{"formula": "Co₂PBr", "sg": "P-6m2, No. 187", "case": "Fe replacing Co, dopant: Fe, 25%", "xc": "r2SCAN", "N(E) within ~0.4 eV of EF [states/eV per atom]": 0.657, "spin polarization around the Fermi energy [%]": -13.09, "total spin moment ms of the cell [μB]": 6.537, "highest spin moment of any atom [μB]": 2.988}
{"formula": "YGa₃", "sg": "P6₃/mmc, No. 194", "case": "neutral Y vacancy defect, 24-atom supercell", "xc": "PBEsol", "N(E) within ~0.4 eV of EF [states/eV per atom]": 0.392}
{"formula": "HfNbS₄", "sg": "P-3m1, No. 164", "case": "neutral Li interstitial, 24-atom supercell", "xc": "PBE+D3(BJ)", "N(E) within ~0.4 eV of EF [states/eV per atom]": 0.373}
{"formula": "IrCu₄Al₅", "sg": "P4/m, No. 83", "xc": "vdW-DF-cx", "N(E) within ~0.4 eV of EF [states/eV per atom]": 0.234}
{"formula": "Ru₂Al₃", "sg": "I4/mmm, No. 139", "case": "neutral antisite Al on the Ru sublattice, 25-atom supercell", "xc": "r2SCAN", "N(E) within ~0.4 eV of EF [states/eV per atom]": 0.289}
{"formula": "Si₄CGe₃", "sg": "Cm, No. 8", "xc": "LDA", "remark": "doubtful: it relaxed to a cell whose proportions differ from the given one's by over 8%", "N(E) within ~0.4 eV of EF [states/eV per atom]": 0.105}
{"formula": "CoNi4Si10", "sg": "C2/m", "xc": "vdW-DF2", "N(E) within ~0.4 eV of EF [states/eV per atom]": 0.283}
{"formula": "TiNbGe4", "sg": "F222", "case": "Ta substituting for Ti, 25% Ta", "xc": "PBEsol", "N(E) within ~0.4 eV of EF [states/eV per atom]": 0.372}
{"formula": "CoCuAl₂", "sg": "Cmmm, No. 65", "xc": "PBE", "remark": "doubtful", "N(E) within ~0.4 eV of EF [states/eV per atom]": 0.602}
{"formula": "W", "sg": "Im-3m, No. 229", "case": "neutral W vacancy, 32-atom supercell", "xc": "PBEsol", "N(E) within ~0.4 eV of EF [states/eV per atom]": 0.473}
{"formula": "TiMo₂ReS₈", "sg": "Pmm2, No. 25", "xc": "GFN1-xTB (tight binding)", "remark": "doubtful: it relaxed to a cell whose proportions differ from the given one's by over 8%", "N(E) within ~0.4 eV of EF [states/eV per atom]": 0.526}
{"formula": "Mg5Al3", "sg": "Amm2", "case": "Pb substituting for Al (site 2 of 3), 1 in 24", "xc": "PBE+D3", "N(E) within ~0.4 eV of EF [states/eV per atom]": 0.433}
{"formula": "ZrTiSi4", "sg": "F222", "case": "neutral B interstitial, 36-atom cell", "xc": "r2SCAN", "N(E) within ~0.4 eV of EF [states/eV per atom]": 0.266}
{"formula": "Zr₂Nb₃SiCN₃", "sg": "Cm, No. 8", "xc": "PBEsol", "N(E) within ~0.4 eV of EF [states/eV per atom]": 0.380}
{"formula": "AlB2-type YSi₂", "xc": "PBEsol", "N(E) within ~0.4 eV of EF [states/eV per atom]": 0.536}
{"formula": "alpha-Ti", "sg": "P6₃/mmc, No. 194", "case": "substitutional Hf atom, 1 in every 36 substituted", "xc": "PBEsol", "N(E) within ~0.4 eV of EF [states/eV per atom]": 1.304}
{"formula": "diamond-cubic Ge", "sg": "Fd-3m, No. 227", "case": "substitutional As atom, dopant: As, 12.5%", "xc": "rev-vdW-DF2", "N(E) within ~0.4 eV of EF [states/eV per atom]": 0.294}
{"formula": "Sr₃Zn₄Sb₄", "sg": "C2/m, No. 12", "case": "neutral Zn vacancy defect, 33-atom supercell", "xc": "PBE", "N(E) within ~0.4 eV of EF [states/eV per atom]": 0.319}
{"formula": "Ba2NbTiO6", "sg": "P4/mmm", "case": "neutral O vacancy (next to 1 Nb and 1 Ti), 30-atom cell", "xc": "optB88-vdW", "N(E) within ~0.4 eV of EF [states/eV per atom]": 0.308}
{"formula": "NbMoN₂", "sg": "Pmm2, No. 25", "case": "C replacing N (next to 2 Mo and 4 Nb), dopant: C, 25%", "xc": "LDA (VWN)", "N(E) within ~0.4 eV of EF [states/eV per atom]": 0.256}
{"formula": "NbV₄Si₃", "sg": "I4/mcm, No. 140", "xc": "r2SCAN", "N(E) within ~0.4 eV of EF [states/eV per atom]": 0.694}
{"formula": "Pt₃In₂", "sg": "P6₃/mmc, No. 194", "xc": "r2SCAN", "N(E) within ~0.4 eV of EF [states/eV per atom]": 0.190}
{"formula": "fluorite-type LuH₂", "case": "neutral C interstitial, 24-atom supercell", "xc": "PBEsol", "N(E) within ~0.4 eV of EF [states/eV per atom]": 0.130}
{"formula": "NiPtGeSi", "sg": "Pm, No. 6", "xc": "r²SCAN+rVV10", "N(E) within ~0.4 eV of EF [states/eV per atom]": 0.307}